Calculated properties

thermally activated ALD of Mo on molybdenum (110) with a MoI4 half-cycle followed by the AlH3(N(CH3)3) half-cycle, doses: 10 Pa for 2 s then 100 Pa for 10 s, with 5 s purges by a mean-field microkinetic model on rev-vdW-DF2 (worse than guessing on published processes) (remark: this model missed its lab check; some by-products' volatility is assumed; saturation is unsure, as dense layers rebuild the surface; by-products leave only because the model's crowding weakens their binding; the cycles deposit an excess of the co-reactant's metal, off the film's composition, with solid C favoured; the co-reactant alone keeps depositing its own metal) => net Mo growth per cycle (300 °C) 24 atoms/nm²